Formula & Space group & Theory & Remark & Magnetization M [μB per atom] \\
\hline
Ca$_{7}$CrZr$_{4}$O$_{16}$ & Cm, no. 8 & DFT-r2SCAN & the magnetic order is undecided & 0.14 \\
AlIrO4 & Cmmm & DFT-r2SCAN & - & 0.00 \\